Relaxed structures from a DFT study of Nb on Si's site at the C core of the basal 90° Shockley partial in SiC (P63mc)

They can include metastable forms and reference structures, such as a clean host or a free molecule. Learned potentials proposed many of the starting structures, and made any amorphous part.

The defect in the dipole's cell (C448NbSi447, charge +1), relaxed in r2SCAN:
896
Lattice="19.5527 -20.1928 -1.5565 17.7566 20.1928 1.5522 0 0 12.3107" pbc="T T T"
C 8.895 -5.513 -0.069
C 17.58 -17.965 -0.014
Si 19.368 -17.34 -0.009
C 19.454 -15.448 -0.01
Si 15.938 -14.797 -0.011
Si 21.24 -14.819 -0.01
C 15.97 -12.907 -0.011
C 21.283 -12.918 -0.011
Si 14.205 -12.28 -0.012
Si 19.51 -12.286 -0.011
Si 24.848 -12.297 -0.016
C 14.205 -10.406 -0.013
C 19.52 -10.395 -0.011
C 24.864 -10.39 -0.012
Si 12.43 -9.799 -0.015
Si 17.742 -9.767 -0.011
Si 28.432 -9.752 -0.013
Si 23.081 -9.749 -0.011
C 12.414 -7.925 -0.021
C 17.721 -7.874 -0.011
C 23.075 -7.84 -0.009
C 28.443 -7.826 -0.007
Si 8.885 -7.366 -0.038
Si 14.175 -7.294 -0.014
Si 19.49 -7.241 -0.009
Si 24.857 -7.193 -0.007
Si 30.236 -7.201 -0.016
C 14.135 -5.416 -0.012
C 19.437 -5.351 -0.008
C 24.829 -5.282 -0.003
C 30.263 -5.285 -0.02
Si 10.656 -4.913 -0.027
Si 5.413 -4.818 -0.025
Si 15.879 -4.755 -0.008
Si 21.202 -4.705 -0.009
Si 32.084 -4.687 -0.011
Si 26.619 -4.614 0.032
C 10.677 -3.082 -0.025
C 5.503 -2.924 -0.022
C 15.776 -2.861 0
C 21.085 -2.81 -0.011
C 32.167 -2.782 -0.017
Si 13.994 -2.268 0.001
Si 3.798 -2.239 0.008
Si 19.266 -2.198 -0.006
Si 24.641 -2.114 0.012
Si 30.377 -2.107 -0.029
C 13.774 -0.374 0.03
C 19.052 -0.313 -0.002
C 36.016 -0.303 -0.006
Si 11.978 0.205 0.047
C 26.564 -2.682 0.092
C 4.07 -0.341 0.069
Si 5.929 0.262 0.087
Si 27.169 0.536 0.371
Nb 9.245 0.261 1.089
C 8.101 -3.03 1.36
Si 25.077 0.534 1.404
C 20.232 -17.978 1.533
Si 22.035 -17.356 1.537
C 22.118 -15.461 1.531
C 16.806 -15.433 1.527
Si 18.582 -14.807 1.528
Si 23.913 -14.839 1.527
C 13.325 -12.886 1.528
C 18.623 -12.912 1.527
C 23.952 -12.93 1.525
Si 16.856 -12.283 1.527
Si 22.175 -12.289 1.528
C 11.549 -10.416 1.525
C 16.86 -10.4 1.527
C 22.19 -10.39 1.528
C 27.539 -10.399 1.526
Si 9.773 -9.816 1.522
Si 15.085 -9.782 1.526
Si 20.407 -9.759 1.529
Si 25.758 -9.745 1.527
C 9.766 -7.95 1.509
C 15.065 -7.899 1.525
C 20.391 -7.86 1.53
C 25.762 -7.826 1.531
Si 11.533 -7.34 1.524
Si 16.826 -7.26 1.528
Si 22.167 -7.222 1.53
Si 27.549 -7.182 1.536
C 6.265 -5.455 1.511
C 11.515 -5.478 1.527
C 16.774 -5.374 1.531
C 22.118 -5.328 1.532
C 27.558 -5.264 1.548
Si 8.04 -4.891 1.453
Si 13.251 -4.807 1.528
Si 18.528 -4.727 1.531
Si 23.892 -4.673 1.534
Si 29.386 -4.653 1.533
C 2.899 -2.867 1.538
C 13.178 -2.918 1.539
C 18.412 -2.834 1.534
C 23.774 -2.78 1.536
C 29.456 -2.757 1.533
Si 6.403 -2.363 1.509
Si 11.409 -2.364 1.522
Si 16.612 -2.22 1.541
Si 21.938 -2.174 1.533
Si 33.12 -2.173 1.527
C 1.355 -0.314 1.549
C 21.69 -0.292 1.53
C 33.364 -0.28 1.5
Si 19.891 0.328 1.54
Si 35.164 0.337 1.524
Si 29.927 0.394 1.524
C 19.721 2.22 1.542
C 8.886 2.26 1.476
Si 5.168 2.814 1.549
Si 10.753 2.792 1.542
Si 16.151 2.821 1.547
Si 21.466 2.864 1.54
Si 31.857 2.892 1.544
C 5.245 4.709 1.539
C 10.679 4.68 1.538
C 16.062 4.711 1.544
C 21.392 4.749 1.545
C 31.92 4.778 1.543
Si 7.045 5.336 1.52
Si 12.47 5.326 1.544
Si 17.835 5.355 1.543
Si 28.424 5.454 1.548
C 7.074 7.247 1.532
C 12.441 7.231 1.543
C 17.795 7.25 1.543
C 23.116 7.281 1.547
C 28.425 7.319 1.542
Si 10.653 7.865 1.541
Si 16.011 7.87 1.544
Si 21.34 7.885 1.544
Si 26.649 7.91 1.547
C 10.657 9.779 1.544
C 16.006 9.765 1.544
C 21.328 9.764 1.542
C 26.643 9.772 1.537
Si 14.229 10.405 1.545
Si 19.558 10.395 1.543
Si 24.867 10.377 1.539
C 24.867 12.246 1.533
C 14.253 12.31 1.547
C 19.573 12.287 1.544
Si 16.042 12.931 1.546
Si 21.348 12.897 1.54
C 16.1 14.825 1.549
C 21.394 14.782 1.541
Si 17.895 15.45 1.548
Si 27.662 -2.091 1.608
C 11.136 -0.492 1.585
C 16.385 -0.334 1.557
Si 3.158 0.31 1.565
Si 14.567 0.281 1.583
C 3.352 2.2 1.551
C 14.373 2.174 1.553
C 30.083 2.287 1.558
C 24.908 2.386 1.551
Si 26.661 2.989 1.602
C 26.663 4.845 1.573
Si 23.144 5.402 1.551
C 18.011 17.348 1.554
Si 16.26 17.995 1.552
C 6.836 -0.51 1.739
C 28.157 -0.239 1.737
C 8.279 -0.598 2.617
Si 8.83 -2.41 2.933
Si 8.884 -7.352 3.044
C 8.883 -5.487 3.02
Si 24.682 -2.118 3.044
C 24.408 -0.236 3.001
C 30.822 -0.249 3.014
Si 22.552 0.36 3.049
Si 7.904 2.793 3.023
C 17.576 -17.964 3.065
Si 19.364 -17.339 3.069
C 19.451 -15.447 3.067
Si 15.948 -14.784 3.067
Si 21.237 -14.818 3.068
C 15.977 -12.899 3.067
C 21.281 -12.917 3.066
Si 14.208 -12.282 3.068
Si 19.509 -12.286 3.067
Si 24.849 -12.298 3.064
C 14.207 -10.409 3.066
C 19.52 -10.395 3.067
C 24.864 -10.39 3.066
Si 12.433 -9.803 3.064
Si 17.741 -9.768 3.067
Si 28.433 -9.751 3.068
Si 23.082 -9.75 3.067
C 12.42 -7.935 3.059
C 17.72 -7.876 3.067
C 23.076 -7.841 3.069
C 28.443 -7.825 3.076
Si 14.176 -7.294 3.063
Si 19.489 -7.241 3.068
Si 24.858 -7.194 3.07
Si 30.236 -7.201 3.077
C 14.137 -5.416 3.065
C 19.435 -5.352 3.07
C 24.832 -5.286 3.07
C 30.265 -5.286 3.085
Si 10.628 -4.857 3.051
Si 5.418 -4.815 3.059
Si 15.877 -4.752 3.07
Si 21.2 -4.707 3.07
Si 32.09 -4.695 3.074
Si 26.622 -4.617 3.076
C 10.59 -2.963 3.062
C 5.518 -2.924 3.06
C 15.771 -2.856 3.077
C 21.079 -2.815 3.07
C 32.186 -2.801 3.078
C 26.572 -2.686 3.079
Si 13.982 -2.258 3.084
Si 3.798 -2.243 3.073
Si 19.263 -2.2 3.074
Si 30.415 -2.11 3.07
C 13.686 -0.371 3.134
C 4.003 -0.342 3.097
C 19.042 -0.316 3.072
C 36.007 -0.301 3.074
Si 0.507 0.324 3.091
Si 5.791 0.267 3.144
Si 17.244 0.31 3.084
Si 32.565 0.361 3.052
C 11.649 2.113 3.092
C 6.063 2.154 3.073
C 17.065 2.203 3.082
C 22.351 2.247 3.081
C 32.711 2.254 3.076
C 27.525 2.376 3.148
Si 13.451 2.782 3.094
Si 18.822 2.843 3.079
Si 24.068 2.928 3.101
Si 34.484 2.871 3.076
Si 29.276 2.997 3.093
C 7.937 4.689 3.055
C 13.37 4.68 3.083
C 18.736 4.73 3.081
C 24.027 4.8 3.101
C 29.299 4.849 3.082
Si 9.75 5.301 3.079
Si 15.155 5.336 3.084
Si 20.498 5.373 3.082
Si 25.78 5.442 3.107
Si 31.069 5.433 3.081
C 9.755 7.221 3.08
C 15.119 7.238 3.083
C 20.46 7.262 3.082
C 25.768 7.308 3.09
Si 7.974 7.878 3.077
Si 13.332 7.865 3.085
Si 18.681 7.878 3.082
Si 23.992 7.9 3.085
Si 29.309 7.913 3.082
C 13.331 9.77 3.085
C 18.671 9.765 3.082
C 23.982 9.768 3.079
Si 11.553 10.425 3.084
Si 16.899 10.4 3.083
Si 22.211 10.388 3.08
C 11.57 12.347 3.086
C 16.921 12.298 3.084
C 22.219 12.271 3.078
Si 18.701 12.919 3.083
Si 23.993 12.863 3.071
Si 13.368 12.954 3.085
C 18.759 14.81 3.085
C 13.415 14.853 3.085
Si 20.543 15.428 3.082
Si 15.225 15.468 3.087
C 15.333 17.367 3.088
Si 18.917 17.981 3.093
Si 11.804 0.206 3.188
Si 27.875 0.563 3.443
Si 8.333 0.229 4.368
C 8.063 -3.023 4.511
Si 29.971 0.539 4.472
C 8.782 2.096 4.52
C 20.231 -17.977 4.606
Si 22.032 -17.355 4.612
C 22.116 -15.461 4.606
C 16.804 -15.436 4.606
Si 18.581 -14.809 4.607
Si 23.911 -14.839 4.603
C 13.322 -12.893 4.606
C 18.622 -12.913 4.606
C 23.95 -12.931 4.601
Si 16.856 -12.283 4.607
Si 22.174 -12.289 4.605
C 11.55 -10.416 4.602
C 16.86 -10.4 4.606
C 22.19 -10.39 4.606
C 27.539 -10.401 4.604
Si 9.774 -9.816 4.598
Si 15.085 -9.78 4.605
Si 20.408 -9.759 4.606
Si 25.759 -9.745 4.606
C 9.767 -7.952 4.583
C 15.064 -7.896 4.604
C 20.393 -7.859 4.607
C 25.761 -7.824 4.609
Si 11.532 -7.336 4.59
Si 16.826 -7.259 4.606
Si 22.17 -7.219 4.608
Si 27.545 -7.172 4.615
C 6.259 -5.464 4.593
C 11.513 -5.47 4.584
C 16.773 -5.374 4.608
C 22.125 -5.323 4.608
C 27.535 -5.24 4.626
Si 8.024 -4.884 4.562
Si 13.254 -4.809 4.603
Si 18.528 -4.727 4.609
Si 23.903 -4.666 4.607
Si 29.34 -4.601 4.61
C 2.902 -2.861 4.613
C 13.187 -2.925 4.613
C 18.411 -2.834 4.612
C 23.809 -2.764 4.599
C 29.339 -2.629 4.605
Si 11.423 -2.379 4.63
Si 6.385 -2.299 4.609
Si 16.613 -2.22 4.616
Si 21.95 -2.172 4.602
Si 33.131 -2.173 4.608
C 1.371 -0.315 4.635
C 16.399 -0.333 4.62
C 21.69 -0.292 4.579
C 33.365 -0.282 4.606
Si 14.591 0.284 4.638
Si 19.89 0.328 4.601
Si 35.162 0.338 4.616
Si 25.117 0.387 4.6
C 3.366 2.193 4.635
C 14.392 2.178 4.624
C 19.716 2.22 4.616
C 24.955 2.285 4.633
C 30.141 2.389 4.621
Si 10.678 2.693 4.611
Si 5.189 2.797 4.639
Si 16.159 2.824 4.621
Si 21.46 2.865 4.617
Si 31.891 2.935 4.617
C 10.649 4.624 4.615
C 5.25 4.699 4.623
C 16.067 4.713 4.621
C 21.389 4.75 4.621
C 26.66 4.831 4.649
C 31.94 4.807 4.619
Si 7.051 5.326 4.608
Si 12.45 5.301 4.621
Si 17.838 5.356 4.621
Si 23.138 5.415 4.627
Si 28.424 5.444 4.631
C 7.074 7.242 4.615
C 12.433 7.219 4.62
C 17.797 7.251 4.621
C 23.112 7.289 4.624
C 28.424 7.312 4.623
Si 10.652 7.864 4.62
Si 16.013 7.871 4.621
Si 21.337 7.889 4.621
Si 26.65 7.909 4.626
C 10.657 9.779 4.622
C 16.006 9.766 4.621
C 21.327 9.767 4.619
C 26.643 9.77 4.615
Si 14.23 10.407 4.622
Si 19.557 10.397 4.621
Si 24.868 10.379 4.616
C 14.253 12.314 4.624
C 19.574 12.288 4.621
C 24.868 12.252 4.61
Si 16.042 12.932 4.623
Si 21.349 12.898 4.618
C 16.099 14.826 4.624
C 21.397 14.784 4.618
Si 17.895 15.452 4.624
C 18.01 17.351 4.629
Si 16.257 17.996 4.628
Si 27.38 -2.062 4.674
C 6.586 -0.392 4.698
Si 3.188 0.302 4.661
Si 26.667 2.971 4.676
C 11.019 -0.545 4.832
C 26.892 -0.232 4.799
C 9.488 -0.561 5.534
Si 8.979 -2.399 5.981
C 17.58 -17.965 6.141
Si 19.368 -17.341 6.146
C 19.453 -15.449 6.146
Si 15.938 -14.797 6.144
Si 21.238 -14.819 6.146
C 15.97 -12.907 6.144
C 21.282 -12.918 6.144
Si 14.205 -12.28 6.143
Si 19.51 -12.286 6.144
Si 24.85 -12.301 6.139
C 14.205 -10.406 6.142
C 19.52 -10.395 6.144
C 24.865 -10.392 6.144
Si 12.43 -9.799 6.141
Si 17.742 -9.767 6.144
Si 23.082 -9.75 6.145
Si 28.434 -9.752 6.142
C 12.415 -7.924 6.136
C 17.722 -7.874 6.144
C 23.076 -7.841 6.147
C 28.443 -7.825 6.148
Si 8.885 -7.364 6.12
Si 14.174 -7.29 6.142
Si 19.491 -7.241 6.146
Si 24.858 -7.193 6.148
Si 30.236 -7.201 6.14
C 8.894 -5.514 6.094
C 14.134 -5.412 6.145
C 19.437 -5.351 6.147
C 30.263 -5.285 6.135
Si 10.649 -4.9 6.136
Si 5.409 -4.816 6.131
Si 15.878 -4.753 6.148
Si 21.202 -4.705 6.146
Si 32.084 -4.687 6.144
C 10.657 -3.066 6.146
C 5.492 -2.927 6.13
C 21.086 -2.81 6.144
C 32.167 -2.782 6.139
Si 19.267 -2.198 6.148
Si 30.377 -2.107 6.127
C 24.231 -0.261 6.104
C 36.017 -0.303 6.147
C 30.645 -0.216 6.079
Si 22.487 0.351 6.129
Si 32.499 0.371 6.124
C 11.683 2.119 6.145
Si 7.942 2.738 6.112
C 7.952 4.656 6.137
C 24.829 -5.282 6.153
Si 26.619 -4.614 6.187
C 15.776 -2.86 6.155
C 26.564 -2.682 6.247
Si 13.995 -2.26 6.157
Si 3.791 -2.238 6.162
Si 24.641 -2.114 6.168
C 13.784 -0.37 6.18
C 4.051 -0.343 6.225
C 19.053 -0.313 6.151
Si 11.994 0.225 6.22
Si 0.503 0.324 6.164
Si 17.241 0.31 6.163
C 6.092 2.148 6.19
C 17.063 2.203 6.163
C 22.342 2.246 6.152
C 32.699 2.256 6.155
C 27.513 2.353 6.227
Si 13.463 2.796 6.156
Si 18.822 2.84 6.159
Si 24.063 2.933 6.155
Si 29.267 2.944 6.175
Si 34.48 2.867 6.158
C 13.378 4.688 6.158
C 18.737 4.728 6.16
C 24.025 4.801 6.159
C 29.292 4.817 6.168
Si 9.755 5.292 6.152
Si 15.158 5.34 6.158
Si 20.498 5.372 6.161
Si 25.78 5.439 6.181
Si 31.062 5.422 6.159
C 9.756 7.217 6.156
C 15.121 7.24 6.159
C 20.46 7.261 6.16
C 25.767 7.307 6.167
Si 7.976 7.877 6.154
Si 13.334 7.863 6.158
Si 18.681 7.878 6.16
Si 23.992 7.9 6.162
Si 29.309 7.914 6.159
C 13.333 9.767 6.16
C 18.671 9.765 6.159
C 23.982 9.768 6.156
Si 11.556 10.42 6.161
Si 16.898 10.4 6.161
Si 22.21 10.388 6.157
C 11.576 12.336 6.164
C 16.92 12.299 6.162
C 22.218 12.269 6.156
Si 18.701 12.919 6.16
Si 23.991 12.86 6.15
Si 13.371 12.951 6.165
C 13.421 14.85 6.167
C 18.758 14.811 6.162
Si 20.544 15.431 6.159
Si 15.228 15.467 6.165
C 15.34 17.365 6.168
Si 18.919 17.981 6.17
Si 5.914 0.251 6.284
Si 27.169 0.536 6.527
Si 9.416 0.204 7.357
C 8.072 -3.035 7.518
Si 8.031 -4.887 7.611
Si 25.077 0.534 7.56
C 8.966 2.098 7.581
C 20.23 -17.979 7.688
Si 22.033 -17.357 7.691
C 22.116 -15.462 7.686
C 16.806 -15.433 7.682
Si 18.582 -14.808 7.683
Si 23.912 -14.841 7.679
C 13.325 -12.886 7.683
C 18.623 -12.912 7.683
C 23.95 -12.932 7.68
Si 16.856 -12.283 7.682
Si 22.175 -12.29 7.682
C 11.549 -10.417 7.68
C 16.861 -10.4 7.682
C 22.19 -10.391 7.683
C 27.54 -10.4 7.68
Si 9.773 -9.817 7.677
Si 15.085 -9.782 7.681
Si 20.407 -9.76 7.684
Si 25.759 -9.746 7.682
C 9.767 -7.952 7.664
C 15.066 -7.899 7.679
C 20.391 -7.86 7.685
C 25.762 -7.827 7.686
Si 11.533 -7.336 7.679
Si 16.826 -7.26 7.683
Si 22.167 -7.222 7.685
Si 27.55 -7.182 7.691
C 6.258 -5.46 7.667
C 11.513 -5.473 7.682
C 16.775 -5.374 7.685
C 22.119 -5.328 7.687
C 27.558 -5.264 7.703
Si 13.247 -4.796 7.683
Si 18.529 -4.727 7.686
Si 23.892 -4.673 7.689
Si 29.386 -4.653 7.688
C 2.892 -2.87 7.693
C 13.172 -2.903 7.695
C 18.415 -2.834 7.688
C 23.774 -2.78 7.691
C 29.457 -2.757 7.689
Si 6.371 -2.364 7.674
Si 11.402 -2.322 7.678
Si 16.616 -2.219 7.694
Si 21.938 -2.174 7.688
Si 33.121 -2.173 7.682
C 11.16 -0.429 7.739
C 1.346 -0.316 7.705
C 16.394 -0.333 7.71
C 21.689 -0.292 7.686
C 33.365 -0.281 7.655
Si 3.147 0.306 7.722
Si 14.579 0.283 7.732
Si 19.89 0.328 7.695
Si 35.165 0.336 7.678
Si 29.927 0.394 7.679
C 3.35 2.197 7.708
C 14.378 2.176 7.707
C 19.72 2.22 7.698
C 30.083 2.287 7.713
C 24.908 2.386 7.707
Si 5.173 2.806 7.704
Si 10.751 2.761 7.677
Si 16.152 2.822 7.702
Si 21.466 2.864 7.695
Si 31.857 2.892 7.699
C 5.244 4.704 7.696
C 10.685 4.662 7.691
C 16.064 4.712 7.699
C 21.392 4.749 7.7
C 26.663 4.844 7.729
C 31.92 4.778 7.698
Si 7.051 5.318 7.672
Si 12.468 5.319 7.698
Si 17.836 5.355 7.698
Si 23.144 5.402 7.706
Si 28.424 5.454 7.703
C 7.075 7.237 7.688
C 12.441 7.228 7.698
C 17.795 7.25 7.698
C 23.116 7.281 7.702
C 28.424 7.318 7.697
Si 10.654 7.861 7.696
Si 16.012 7.871 7.699
Si 21.34 7.885 7.699
Si 26.649 7.91 7.703
C 10.658 9.777 7.699
C 16.006 9.765 7.7
C 21.328 9.764 7.697
C 26.643 9.772 7.692
Si 14.23 10.404 7.7
Si 19.557 10.395 7.698
Si 24.867 10.378 7.694
C 24.866 12.247 7.688
C 14.253 12.31 7.702
C 19.573 12.287 7.699
Si 16.042 12.931 7.702
Si 21.347 12.897 7.696
C 16.1 14.825 7.703
C 21.391 14.781 7.695
Si 17.895 15.45 7.702
C 18.012 17.348 7.707
Si 16.261 17.995 7.705
Si 27.662 -2.091 7.763
Si 26.661 2.989 7.757
C 6.736 -0.524 7.899
C 28.157 -0.239 7.892
C 8.255 -0.532 8.59
Si 8.808 -2.365 9.059
Si 7.933 2.726 9.137
C 17.575 -17.964 9.221
Si 19.364 -17.339 9.225
C 19.451 -15.447 9.223
Si 15.948 -14.784 9.222
Si 21.237 -14.818 9.223
C 15.977 -12.899 9.222
C 21.281 -12.917 9.221
Si 14.208 -12.282 9.223
Si 19.509 -12.286 9.222
Si 24.85 -12.299 9.215
C 14.208 -10.409 9.221
C 19.52 -10.395 9.223
C 24.865 -10.391 9.221
Si 12.433 -9.804 9.218
Si 17.741 -9.768 9.222
Si 23.082 -9.75 9.222
Si 28.433 -9.752 9.222
C 12.422 -7.935 9.211
C 17.721 -7.876 9.222
C 23.076 -7.841 9.224
C 28.443 -7.825 9.231
Si 8.884 -7.354 9.197
Si 14.177 -7.293 9.216
Si 19.489 -7.241 9.224
Si 24.858 -7.194 9.225
Si 30.236 -7.201 9.232
C 8.881 -5.493 9.17
C 14.139 -5.415 9.215
C 19.435 -5.352 9.226
C 24.832 -5.286 9.225
C 30.265 -5.286 9.24
Si 5.409 -4.825 9.215
Si 10.62 -4.846 9.199
Si 15.879 -4.752 9.223
Si 21.2 -4.707 9.225
Si 32.09 -4.695 9.23
Si 26.622 -4.617 9.232
C 5.497 -2.943 9.222
C 10.575 -2.949 9.204
C 15.777 -2.857 9.23
C 21.079 -2.815 9.226
C 32.186 -2.801 9.234
C 26.572 -2.686 9.234
Si 13.993 -2.256 9.234
Si 3.785 -2.25 9.232
Si 19.264 -2.2 9.229
Si 24.682 -2.118 9.2
Si 30.415 -2.111 9.225
C 19.042 -0.316 9.228
C 36.005 -0.302 9.231
C 24.407 -0.236 9.157
C 30.822 -0.249 9.17
Si 0.504 0.323 9.248
Si 17.245 0.31 9.241
Si 22.551 0.36 9.204
Si 32.566 0.36 9.207
C 6.065 2.132 9.226
C 11.659 2.112 9.246
C 17.063 2.203 9.24
C 22.35 2.246 9.237
C 32.711 2.254 9.231
Si 13.451 2.783 9.247
Si 18.821 2.843 9.235
Si 34.484 2.87 9.231
Si 29.276 2.997 9.248
C 7.95 4.646 9.19
C 13.373 4.68 9.239
C 18.736 4.729 9.237
C 29.299 4.848 9.238
Si 9.756 5.286 9.224
Si 15.155 5.336 9.239
Si 20.497 5.373 9.238
Si 31.069 5.433 9.237
C 9.755 7.213 9.234
C 15.119 7.239 9.238
C 20.46 7.261 9.237
C 25.767 7.308 9.245
Si 7.976 7.876 9.227
Si 13.332 7.863 9.239
Si 18.681 7.878 9.237
Si 23.992 7.9 9.24
Si 29.31 7.912 9.237
C 13.331 9.769 9.24
C 18.671 9.765 9.237
C 23.982 9.767 9.234
Si 11.554 10.424 9.238
Si 16.898 10.399 9.238
Si 22.21 10.387 9.235
C 11.57 12.347 9.241
C 16.92 12.298 9.24
C 22.217 12.269 9.234
Si 18.7 12.917 9.238
Si 23.99 12.862 9.226
Si 13.368 12.954 9.24
C 18.756 14.808 9.24
C 13.415 14.853 9.241
Si 20.54 15.426 9.237
Si 15.225 15.468 9.242
C 15.334 17.367 9.243
Si 18.913 17.98 9.248
C 13.714 -0.371 9.286
C 3.973 -0.349 9.263
Si 5.759 0.24 9.291
Si 11.851 0.207 9.316
C 27.525 2.375 9.304
Si 24.068 2.928 9.256
C 24.027 4.8 9.256
Si 25.78 5.442 9.262
Si 27.875 0.563 9.599
Si 8.336 0.197 10.385
C 8.049 -3.036 10.637
Si 29.971 0.539 10.628
C 9.768 -7.953 10.737
Si 11.532 -7.337 10.74
C 6.255 -5.472 10.748
C 11.515 -5.472 10.73
Si 8.018 -4.893 10.702
C 21.69 -0.293 10.735
C 8.788 2.076 10.684
Si 7.052 5.32 10.74
C 20.231 -17.976 10.762
Si 22.032 -17.353 10.766
C 22.117 -15.46 10.76
C 16.804 -15.435 10.761
Si 18.581 -14.809 10.763
Si 23.913 -14.838 10.754
C 13.322 -12.893 10.762
C 18.623 -12.913 10.762
C 23.952 -12.93 10.755
Si 16.856 -12.283 10.762
Si 22.175 -12.289 10.759
C 11.55 -10.416 10.757
C 16.86 -10.4 10.762
C 22.19 -10.39 10.761
C 27.538 -10.401 10.757
Si 9.774 -9.817 10.752
Si 15.085 -9.78 10.759
Si 20.408 -9.759 10.761
Si 25.759 -9.745 10.76
C 15.064 -7.897 10.757
C 20.393 -7.858 10.762
C 25.761 -7.824 10.764
Si 16.826 -7.26 10.761
Si 22.169 -7.219 10.763
Si 27.545 -7.173 10.77
C 16.774 -5.374 10.763
C 22.125 -5.323 10.764
C 27.535 -5.24 10.782
Si 13.258 -4.814 10.754
Si 18.528 -4.728 10.765
Si 23.903 -4.666 10.763
Si 29.34 -4.601 10.765
C 2.898 -2.864 10.776
C 13.199 -2.933 10.761
C 18.412 -2.835 10.768
C 23.808 -2.764 10.754
C 29.339 -2.629 10.761
Si 11.44 -2.393 10.759
Si 6.378 -2.312 10.754
Si 16.614 -2.221 10.771
Si 21.949 -2.172 10.758
Si 33.131 -2.174 10.764
Si 27.38 -2.062 10.829
C 6.605 -0.411 10.832
C 1.365 -0.316 10.797
C 16.401 -0.334 10.781
C 33.364 -0.282 10.762
Si 3.179 0.302 10.817
Si 14.594 0.283 10.794
Si 19.89 0.327 10.757
Si 35.161 0.338 10.772
Si 25.117 0.387 10.755
C 3.364 2.192 10.789
C 14.385 2.176 10.785
C 19.715 2.219 10.772
C 24.955 2.284 10.788
C 30.141 2.389 10.777
Si 10.678 2.689 10.754
Si 5.188 2.794 10.777
Si 16.156 2.823 10.779
Si 21.459 2.864 10.773
Si 31.891 2.935 10.773
Si 26.667 2.971 10.831
C 10.649 4.62 10.771
C 5.251 4.696 10.772
C 16.066 4.712 10.777
C 21.389 4.75 10.776
C 26.66 4.831 10.804
C 31.94 4.806 10.774
Si 12.45 5.298 10.773
Si 17.837 5.356 10.776
Si 23.138 5.414 10.782
Si 28.424 5.443 10.786
C 7.075 7.238 10.76
C 12.433 7.217 10.776
C 17.796 7.251 10.776
C 23.112 7.289 10.779
C 28.425 7.311 10.778
Si 10.652 7.863 10.772
Si 16.012 7.87 10.776
Si 21.337 7.888 10.777
Si 26.65 7.909 10.781
C 10.657 9.778 10.776
C 16.006 9.765 10.777
C 21.326 9.765 10.774
C 26.643 9.769 10.77
Si 14.23 10.407 10.777
Si 19.556 10.395 10.776
Si 24.868 10.378 10.771
C 24.867 12.249 10.765
C 14.252 12.313 10.779
C 19.571 12.286 10.776
Si 16.042 12.931 10.779
Si 21.346 12.894 10.774
C 16.099 14.826 10.78
C 21.389 14.778 10.774
Si 17.894 15.451 10.78
C 18.009 17.35 10.787
Si 16.256 17.995 10.784
C 11.069 -0.559 10.93
C 26.892 -0.232 10.954
C 9.538 -0.648 11.474
Si 8.998 -2.441 12.087
C 30.645 -0.216 12.235
Si 7.912 2.789 12.243
C 24.231 -0.26 12.259
Si 0.502 0.325 12.322
Si 17.239 0.309 12.322
Si 22.487 0.351 12.285
Si 32.498 0.371 12.28
C 11.653 2.105 12.314
C 6.087 2.154 12.34
C 17.062 2.202 12.319
C 22.342 2.246 12.307
C 32.699 2.256 12.31
Si 13.457 2.789 12.317
Si 18.822 2.84 12.315
Si 24.063 2.933 12.31
Si 29.267 2.944 12.331
Si 34.48 2.867 12.313
C 7.944 4.686 12.278
C 13.371 4.683 12.315
C 18.736 4.728 12.315
C 24.025 4.801 12.314
C 29.292 4.817 12.324
Si 9.754 5.301 12.3
Si 15.156 5.337 12.314
Si 20.498 5.371 12.316
Si 25.78 5.439 12.336
Si 31.062 5.421 12.315
C 9.756 7.221 12.31
C 15.119 7.238 12.315
C 20.46 7.261 12.316
C 25.767 7.306 12.322
Si 7.974 7.877 12.304
Si 13.333 7.864 12.312
Si 18.681 7.877 12.316
Si 23.992 7.899 12.318
Si 29.31 7.914 12.314
C 13.333 9.767 12.315
C 18.671 9.765 12.315
C 23.982 9.767 12.311
Si 11.556 10.42 12.316
Si 16.898 10.399 12.316
Si 22.209 10.386 12.313
C 11.576 12.335 12.319
C 16.92 12.298 12.317
C 22.216 12.266 12.311
Si 18.701 12.918 12.316
Si 23.989 12.855 12.305
Si 13.371 12.951 12.32
C 13.421 14.849 12.323
C 18.757 14.81 12.318
Si 20.542 15.429 12.316
Si 15.228 15.467 12.321
C 15.339 17.365 12.324
Si 18.917 17.98 12.329
C 27.513 2.353 12.382
